Simulation summary

When a surface Al atom (bonded to 4 O; 2.4 Å below the adsorbate-free surface's top heavy atom) beside intact adsorbed AlCl3 on clean surface of Al2O3 in the amorphous phase (at a coverage of 0.90/nm²) is calculated with r2SCAN ΔSCF on r2SCAN+rVV10 geometries (remark: its lab check passed, but had no case like this; one small patch, and a learned potential made the glass; partly dissociated, with a bond stretched by over 18%; a bond of the surface opens), the XPS chemical shift of Al 2p3/2 from the substrate component is 0.59 eV, the initial-state component of the Al 2p3/2 binding energy shift with respect to the substrate line is 0.52 eV and the final-state term of ΔE_B(Al 2p3/2) relative to the substrate peak is 0.07 eV.
When an O atom (neighbours Ga at 1.88 Å (which has 5 O), Ga at 2.04 Å (5 O), In at 2.15 Å (6 O); 2.49 Å from the defect) at an O vacancy (charge 0; the missing O was bonded to 1 In and 2 Ga; nearest metals Ga at 2.0 Å, In at 2.1 Å, Ga at 2.3 Å, In at 2.4 Å and In at 3.2 Å) in amorphous In-Ga oxide (In:Ga = 2:1) (1 eV broadening, energy scale calibrated to ZnO's measured peak) is calculated with r2SCAN with half a core hole (remark: such values missed their lab check; a learned potential made the glass), the O K-edge onset energy (σ = 0.25 Mb) is 531.45 eV, the centroid energy of the O K-edge absorption spectrum between 528 and 548 eV is 538.92 eV, the O K-edge XAS peak position (1st of 2 peaks) is 533.4 eV and the O K-edge NEXAFS peak energy (2nd peak out of 2) is 540.6 eV.
When the etch step (*N)SiF3 + HF(g) + NH3(g) → *NH + NH3(g) + SiF4(g) (HF breaking the last Si-N back bond, with NH3 as the proton's relay; once the site has reacted with 2 HF) on amorphous Si3N4 with 4.3 NH2 and 4.3 NH per nm² (at the Si that starts bonded to F at 1.57, F at 1.58, F at 1.59 and N at 1.68 Å, whose 1.68 Å bond breaks, 1.16 nm² cell) is calculated with HSE06-D3(BJ)//r2SCAN+rVV10 (remark: one patch of a glass that a learned potential made; one site of one small amorphous model; the reference surface relaxed to a lower form; the surface is metastable, as it has a lower form), the calculated band gap of the thin slab before the reaction step, including surface states is 4.88 eV, the position of the slab's highest filled level prior to reaction, with the vacuum level set to zero is -5.74 eV and the pre-reaction lowest unoccupied energy level of the slab with respect to vacuum is -0.86 eV.
When a C atom (bonded to 3 H and C; one of 2 alike) of intact adsorbed SiH3(NEt2) on hydroxylated monoclinic HfO2(-111) surface (2.3 terminal OH/nm², 2.3 bridging OH/nm²) (at a coverage of 0.76/nm²) is calculated with r2SCAN on r2SCAN+rVV10 geometries, the Bader charge on C in the ground state is 0.02 e, the final-state partial charge on C from Bader analysis, including the charge of the core hole is -1.11 e, the extra electrons in the adsorbate's Bader volumes with the core hole relative to the ground state (overestimate of charge transfer) is 0.15 and the spread of initial-state C 1s binding-energy shifts over like sites (maximum minus minimum) is 0.20 eV.
When an N atom (in C8H21HfN2S; bonded to 2 C and Hf; one of 2 alike) of the adsorbed product of the step O-Hf(NEt2)3* + H2S → O-Hf(NEt2)2(SH)* + HNEt2 (earlier: Hf(NEt2)4 binds at O-H and loses NEt2 as HNEt2) on hydroxylated α-cristobalite SiO2(101) (single silanols, 4.9 OH/nm²) (at a coverage of 0.61/nm²) is calculated with PBEsol ΔSCF on r2SCAN+rVV10 geometries (remark: its lab check passed, but had no case like this; the product may have lower forms), the N 1s binding energy (referenced to the vacuum level of the adsorbate-free surface, calibrated to one measured line) is 402.80 eV.
When Sr substituting for Zr (SrZr) in baddeleyite (zirconium dioxide) (charge -1, spin 1/2, about C1 symmetry, nucleus: Zr with 7 O at 2.05 to 2.26 Å, 6.83 Å from the atom with the most spin) is calculated with PBEsol on HSE06 geometries (remark: this charge is never the stable one; the isotropic part is numerically unsure by about 3 MHz; the isotropic part lacks core polarization), the ⁹¹Zr isotropic hyperfine coupling constant is -2.40 MHz.
We ran LDA on a periodic (111) heterostructure of alternating CaTiO3 and CaHfO3 perovskite layers (period of 3 + 1 cation planes, relaxed to zero stress, P21/c, pseudocubic frame with a ≤ b ≤ c, mechanically clamped single-domain response at 0 K) (remark: the same calculation in r2SCAN+rVV10 missed its lab check; r2SCAN+rVV10 overestimates undoped CaTiO3's permittivity) and found that its minimum eigenvalue of the total (electronic + ionic) dielectric tensor is 76.8, its intermediate principal value of the static permittivity tensor is 89.3 and its maximum static dielectric eigenvalue ε_max is 92.1.
We ran harmonic transition-state theory on rev-vdW-DF2 on the reaction Mo((CH3)3CN)2Cl2* → Mo((CH3)3CN)Cl2* + (CH3)3CN* on Mo(110) precovered with 5.7 CH3 per nm² (lateral cell area: 1.75 nm²) (remark: this method missed its lab check on clean surfaces' barriers; a ligand has nearly left the adsorbed molecule; the barrier may be too high, as the path starts above the reactants' lowest state; may be too fast, as any rise to the separated fragments isn't counted) and found that its log10 of the forward rate constant in s⁻¹ at 200 °C is 2.6, its log10 of the forward rate constant in s⁻¹ at 300 °C is 4.2 and its log10 of the forward rate constant in s⁻¹ at 400 °C is 5.3.
When Ni(PF3)4 on the Al-terminated (10-11) surface of Ni2Al3 is calculated with rev-vdW-DF2 (remark: this method missed its lab check on binding energies), the harmonic Gibbs free energy of adsorption at 10 Pa and 200 °C is 0.80 eV, the harmonic Gibbs free energy of adsorption at 10 Pa and 300 °C is 1.06 eV and the harmonic Gibbs free energy of adsorption at 10 Pa and 400 °C is 1.32 eV.
We ran r2SCAN molecular dynamics on the recoil ejection of Si from the surface of Si(100)-(2×1) with one OH–H pair on every dimer, OH all on the same side of the row (θ = 0° kick along the outward normal to Si, 14.11 eV, anchored by 4 Si-Si bonds, 3.26 Å below the highest atom, 1.18 nm² cell, 0 K, single trajectory) and found that its force pulling the Si atom back toward the surface at 5.57 fs is 5.38 eV/Å, its force pulling the Si atom back toward the surface at 11.74 fs is 5.39 eV/Å, its force pulling the Si atom back toward the surface at 17.58 fs is 4.00 eV/Å, its force pulling the Si atom back toward the surface at 25.47 fs is 3.36 eV/Å, its force pulling the Si atom back toward the surface at 34.33 fs is 1.35 eV/Å and its force pulling the Si atom back toward the surface at 44.18 fs is 1.10 eV/Å.
We ran HISS on an O vacancy near the interface of GeO2 on Ge(111) (3.0 Å into the amorphous GeO2 from interface 1, at a site bonded to 2 Ge) (remark: one site in one model; not converged with the cell's size; the same calculation in HSE06 missed its lab check) and found that its effective electron correlation energy, U_eff, of the defect in charge state +1 is -2.05 eV.
We ran RPBE on rescaled PBEsol geometries on the A step (close-packed, with a square microfacet) on the Ti-ended (111) surface of TiN (Fm-3m) (unreconstructed, one layer high, from the vicinal (113) surface with terraces 4.3 Å wide, second lowest-energy edge termination in PBEsol at midway chemical potentials, whose least coordinated atom is Ti with 3 neighbours, with 0.33 more N atoms per period than the crystal and its terraces would have) (remark: the same calculation in r2SCAN+rVV10 missed its lab check; the unreconstructed terrace may be unstable against steps) and found that its E_step per period (μ halfway between the pure-element limits) is -432 meV, its step formation energy β per unit length (chemical potentials halfway between the elemental limits) is -142.7 meV/Å, its titanium-rich step-edge formation energy per repeat (μ_Ti at its pure-element value) is 80 meV and its nitrogen-rich step-edge formation energy per repeat (μ_N at its pure-element value) is -943 meV.
When an O atom (bonded to Mo) of intact adsorbed MoO2Cl2 on bare Pd(111) (coverage 0.95 per nm²) is calculated with RPBE ΔSCF on r2SCAN+rVV10 geometries (remark: its lab check passed, but had no case like this; at best metastable, as a reacted form is lower), the O 1s BE (vs. E_F, one-point calibration to experiment) is 529.36 eV.
When the reaction Ti-O + HBr → Ti-Br + H-O of one molecule with one Ti-O bond in TiO2 glass (single site chosen for a low-energy TS and product: bond length 2.08 Å, Ti under attack bound to 5 O, departing O bound to 2 Ti with a bond angle of 143°) is calculated with r2SCAN+rVV10 (remark: a learned potential made the glass; the molecule falls apart with no barrier; the attacked bond doesn't fully break), the calculated supercell band gap at Γ in the product state is 2.26 eV.
When an antiparallel bilayer of CdI2-type ZnBr2 on PtSe2 midway between AbC AcB and AbC BaC stacking (stacking listed bottom to top, anions in uppercase, layers strained to a common in-plane lattice constant) is calculated with HSE06-D3(BJ) on r2SCAN+rVV10 geometries (remark: not checked against measurements; sensitive to the layer spacing, which this method didn't relax), the energy referenced to the AbC AcB stacking order is 19.35 meV per unit cell.
We ran HSE on an In vacancy near the interface of HfO2 on In-terminated InAs(001) (6.7 Å into the InAs from interface 2, the lower cation-terminated (001) face of InAs against HfO2, at a site bonded to 4 As) (remark: one site in one model; a broken-symmetry spin state) and found that its spin-only total magnetic moment of the supercell, charge state -1 is 0.00 μB, its d_min(As–As) across the vacancy, q = -1 is 3.65 Å and its maximum on-site spin moment from Hirshfeld partitioning, on As, charge state -1 is 0.57 μB.